DFT (PBEsol) run on TiTaV2O6 (R3), neutral vanadium-on-titanium antisite, 40-atom supercell, referenced to the pure elements (remark: doubtful) finished: formation energy E_f = 1.69 eV
AM05 run on CoNi2InSb (P-6m2), In_{i}^{0}, 30-atom supercell, referenced to the pure elements (remark: doubtful: it includes the strain energy of another functional's geometry) finished: formation energy E_f = -0.23 eV
GAM run on YPt3P (Pm), neutral Pt vacancy (9-fold site), 30-atom cell, from the pure elements (remark: doubtful: it includes the strain energy of another functional's geometry) finished: formation energy E_f = 1.60 eV
DFT (PBEsol) run on La5Ge2Te (Fmmm), V_{Ge}^{0}, 32-atom supercell, referenced to the pure elements finished: formation energy E_f = 2.57 eV
r2SCAN meta-GGA run on Sr8AuAs5 (I-4), As_{i}^{0}, 28-atom supercell, referenced to the pure elements finished: formation energy E_f = -0.01 eV
BEEF-vdW run on InAlAsSb (Cm), V_{In}^{0} (next to 3 As and 1 Sb), 32-atom supercell, referenced to the pure elements (remark: doubtful: it includes the strain energy of another functional's geometry) finished: formation energy E_f = 2.14 eV
vdW-DF2 run on Ta2V2CN3 (P3m1), H_{i}^{0}, 32-atom supercell, referenced to the pure elements (remark: doubtful: it includes the strain energy of another functional's geometry) finished: formation energy E_f = 0.04 eV
mBEEF run on PbCdSn2Se4 (Pm), Sn_{i}^{0}, 32-atom supercell, referenced to the pure elements (remark: doubtful: it includes the strain energy of another functional's geometry) finished: formation energy E_f = 1.59 eV